First-principles data

| compound | symmetry | system | functional | mean-field T_C from linear-response exchange parameters [K] |
|---|---|---|---|---|
| monoclinic AgCrF5 | C2/c | transition: Curie | PBE+U linear response, mean field | 326 |